First-principles data

formula, case, theory, remark, result
"Hf-substituted β-Ga₂O₃ (C2/m, Hf on Ga sites, Hf/(Hf+Ga) = 4.17 at.%, 1.6×10²¹ cm⁻³)", "uncharged dopants in a regular array, each next to 6 oxygen atoms, r2SCAN lattice as before doping, mirror-only site symmetry, SOC ignored", r²SCAN, not checked against measurements, Fermi level relative to the conduction band minimum 1.323 eV
β-Ga₂O₃ (space group C2/m) doped with 9.5×10²⁰ cm⁻³ Cl substituting for 1.67% of the O, "periodic array of neutral dopants, site beside 3 Ga (1 of them tetrahedral), at the undoped r2SCAN lattice, no spin-orbit coupling", HSE06 on r²SCAN geometries, not checked against measurements, Fermi level relative to the conduction band minimum 1.062 eV
"ZnO (hexagonal, P63mc) with 2.78% F occupancy on the O site (1.2×10²¹ cm⁻³)", "neutral dopants on a regular lattice, r2SCAN cell of the dopant-free crystal, SOC off", r²SCAN, not checked against measurements, penetration of the Fermi level into the rigid conduction band of the undoped host filled with as many electrons 1.216 eV; density of states at EF with the host bands unperturbed and EF shifted to give the same electron concentration 2e+21 per eV per cm³
In2O3 (Ia-3) with W on 3.12% of the In sites (9.5×10²⁰ cm⁻³), "periodic array of neutral dopants, site beside 6 O, at the undoped r2SCAN lattice, site symmetry 2, no spin-orbit coupling", r²SCAN, "not checked against measurements; another form is close in energy, and other methods may prefer it", penetration of the Fermi level into the rigid conduction band of the undoped host filled with as many electrons 1.207 eV; density of states at EF with the host bands unperturbed and EF shifted to give the same electron concentration 1.6e+21 per eV per cm³
InGaZnO₄ in the R3m structure with 25% Si occupancy of the Ga positions (dopant density 3.1×10²¹ cm⁻³), "periodically doped crystal, Ga and Zn segregated by layer, neutral dopants, cell held at the pristine r2SCAN size and shape, no spin-orbit interaction", HSE06 on r²SCAN geometries, not checked against measurements, penetration of the Fermi level into the rigid conduction band of the undoped host filled with as many electrons 2.006 eV; density of states at EF with the host bands unperturbed and EF shifted to give the same electron concentration 3.2e+21 per eV per cm³
"Hf-substituted R3m InGaZnO₄ (Ga-site fraction 4%, dopant density 4.9×10²⁰ cm⁻³)", "periodically doped crystal, Ga and Zn segregated by layer, neutral dopants, cell held at the pristine r2SCAN size and shape, no spin-orbit interaction", TASK on r²SCAN geometries, not checked against measurements, penetration of the Fermi level into the rigid conduction band of the undoped host filled with as many electrons 0.714 eV; density of states at EF with the host bands unperturbed and EF shifted to give the same electron concentration 1.2e+21 per eV per cm³
"Al-substituted R3m InGaZnO₄ (Zn-site fraction 4%, dopant density 4.9×10²⁰ cm⁻³)", "periodically doped crystal, Ga and Zn segregated by layer, neutral dopants, cell held at the pristine r2SCAN size and shape, no spin-orbit interaction", r²SCAN, not checked against measurements, Fermi energy measured from the bottom of the conduction band in the dopant-free host with as many added electrons and a uniform neutralizing background 0.789 eV
F-43m 3C-SiC with Sb impurities filling 3.12% of the Si sites (N_Sb = 1.5×10²¹ cm⁻³), "neutral dopants on a regular lattice, r2SCAN cell of the dopant-free crystal, SOC off", HSE06 on r²SCAN geometries, not checked against measurements, Fermi level relative to the conduction band minimum 0.659 eV
"ZnO:Si (P6_3mc, N_Si = 5.9×10²⁰ cm⁻³, substitutional on 1.39% of the Zn sublattice)", "neutral dopants on a regular lattice, r2SCAN cell of the dopant-free crystal, SOC off", r²SCAN, not checked against measurements, Fermi energy measured from the bottom of the conduction band in the dopant-free host with as many added electrons and a uniform neutralizing background 1.222 eV
ZnO (P63mc) with Si on 6.25% of the Zn sites (2.6×10²¹ cm⁻³), "periodic array of neutral dopants, at the undoped r2SCAN lattice, no spin-orbit coupling", TASK on r²SCAN geometries, not checked against measurements, penetration of the Fermi level into the rigid conduction band of the undoped host filled with as many electrons 2.375 eV; density of states at EF with the host bands unperturbed and EF shifted to give the same electron concentration 4.8e+21 per eV per cm³
InGaZnO4 (R3m) with Al on 11.1% of the Zn sites (1.4×10²¹ cm⁻³), "crystal with Ga and Zn in separate layers, periodic array of neutral dopants, at the undoped r2SCAN lattice, no spin-orbit coupling", r²SCAN, not checked against measurements, penetration of the Fermi level into the rigid conduction band of the undoped host filled with as many electrons 1.338 eV; density of states at EF with the host bands unperturbed and EF shifted to give the same electron concentration 2.1e+21 per eV per cm³
InGaZnO4 (R3m) with Si on 6.25% of the Zn sites (7.7×10²⁰ cm⁻³), "crystal with Ga and Zn in separate layers, periodic array of neutral dopants, at the undoped r2SCAN lattice, site symmetry m, no spin-orbit coupling", TASK on r²SCAN geometries, not checked against measurements, penetration of the Fermi level into the rigid conduction band of the undoped host filled with as many electrons 1.326 eV; density of states at EF with the host bands unperturbed and EF shifted to give the same electron concentration 2.2e+21 per eV per cm³
β-Ga2O3 (C2/m) with Hf on 1.67% of the Ga sites (6.3×10²⁰ cm⁻³), "periodic array of neutral dopants, site beside 6 O, at the undoped r2SCAN lattice, no spin-orbit coupling", TASK on r²SCAN geometries, not checked against measurements, penetration of the Fermi level into the rigid conduction band of the undoped host filled with as many electrons 0.773 eV; density of states at EF with the host bands unperturbed and EF shifted to give the same electron concentration 1.4e+21 per eV per cm³
F-43m InP with [Se_P] = 1.2×10²¹ cm⁻³ (6.25% of P sites), "periodic dopant array, charge state q = 0, cell fixed to the undoped r2SCAN+rVV10 lattice, no SOC", TASK on r²SCAN geometries, not checked against measurements, penetration of the Fermi level into the rigid conduction band of the undoped host filled with as many electrons 0.859 eV; density of states at EF with the host bands unperturbed and EF shifted to give the same electron concentration 6e+21 per eV per cm³
"ZnO (hexagonal, P63mc) with 6.25% Lu occupancy on the Zn site (2.6×10²¹ cm⁻³)", "neutral dopants on a regular lattice, r2SCAN cell of the dopant-free crystal, SOC off", r²SCAN, not checked against measurements, Fermi energy measured from the bottom of the conduction band in the dopant-free host with as many added electrons and a uniform neutralizing background 1.785 eV
ZnO (P63mc) with Al on 2.08% of the Zn sites (8.8×10²⁰ cm⁻³), "periodic array of neutral dopants, at the undoped r2SCAN lattice, no spin-orbit coupling", LAK on r²SCAN geometries, not checked against measurements, Fermi level relative to the conduction band minimum 1.017 eV
SiGe (F-43m) with Sb on 6.25% of the Ge sites (1.5×10²¹ cm⁻³), "ordered alloy, periodic array of neutral dopants, at the undoped r2SCAN lattice, no spin-orbit coupling", TASK on r²SCAN geometries, not checked against measurements; the sampled k-points may miss some valleys, Fermi energy measured from the bottom of the conduction band in the dopant-free host with as many added electrons and a uniform neutralizing background 0.376 eV
heavily doped GaAs (F-43m) with 3.7% substitution of As by S ([S] = 8.1×10²⁰ cm⁻³), "neutral dopants on a regular lattice, r2SCAN cell of the dopant-free crystal, SOC off", LAK on r²SCAN geometries, not checked against measurements; the Fermi level is uncertain; the sampled k-points may miss some valleys, Fermi level relative to the conduction band minimum 0.805 eV
F-43m GaAs with [S_As] = 1.4×10²¹ cm⁻³ (6.25% of As sites), "neutral dopants on a regular lattice, r2SCAN cell of the dopant-free crystal, SOC off", r²SCAN, not checked against measurements; the sampled k-points may miss some valleys, Fermi energy measured from the bottom of the conduction band in the dopant-free host with as many added electrons and a uniform neutralizing background 0.868 eV
Ge (Fd-3m) with Sb on 0.463% of the Ge sites (2.0×10²⁰ cm⁻³), "periodic array of neutral dopants, at the undoped r2SCAN lattice, no spin-orbit coupling, conduction band edge taken at L", LAK on r²SCAN geometries, not checked against measurements, penetration of the Fermi level into the rigid conduction band of the undoped host filled with as many electrons 0.194 eV; density of states at EF with the host bands unperturbed and EF shifted to give the same electron concentration 1.6e+21 per eV per cm³
GaAs (F-43m) with Se on 3.12% of the As sites (6.9×10²⁰ cm⁻³), "periodic array of neutral dopants, at the undoped r2SCAN lattice, no spin-orbit coupling", HSE06 on r²SCAN geometries, not checked against measurements, penetration of the Fermi level into the rigid conduction band of the undoped host filled with as many electrons 0.740 eV; density of states at EF with the host bands unperturbed and EF shifted to give the same electron concentration 4.4e+21 per eV per cm³
"Hf-substituted R3m InGaZnO₄ (Zn-site fraction 6.25%, dopant density 7.7×10²⁰ cm⁻³)", "periodically doped crystal, Ga and Zn segregated by layer, neutral dopants, cell held at the pristine r2SCAN size and shape, no spin-orbit interaction", r²SCAN, not checked against measurements, penetration of the Fermi level into the rigid conduction band of the undoped host filled with as many electrons 1.415 eV; density of states at EF with the host bands unperturbed and EF shifted to give the same electron concentration 2.2e+21 per eV per cm³
InP (F-43m) with Se on 1.56% of the P sites (3.1×10²⁰ cm⁻³), "periodic array of neutral dopants, at the undoped r2SCAN+rVV10 lattice, no spin-orbit coupling", TASK on r²SCAN geometries, not checked against measurements; the sampled k-points may miss some valleys, Fermi level relative to the conduction band minimum 0.659 eV
InGaZnO4 (R3m) with Sn on 6.25% of the In sites (7.7×10²⁰ cm⁻³), "crystal with Ga and Zn in separate layers, periodic array of neutral dopants, at the undoped r2SCAN lattice, no spin-orbit coupling", LAK on r²SCAN geometries, not checked against measurements, Fermi level relative to the conduction band minimum 0.963 eV